1. Cu(C6H12NO4)(H2O)2⁺ (aq), octahedral, doublet, ligand bound by 2 alcohol OH, 1 amine N and 1 carboxyl O, protonated at coordinated alcohol O ×2; ligand, in any protonation state: bicinate: B3LYP-D4/C-PCM with 12 explicit outer waters mean copper–carboxyl oxygen bond length 1.952 angstrom, dav(Cu–N_amine) 2.109 angstrom, d_mean(Cu–OH_alc) 2.431 angstrom, average Cu–OH₂ bond length 2.026 angstrom, nHB donated to outer-shell waters 6, hydrogen-bond number NHB (donor: outer waters, acceptor: solute) 5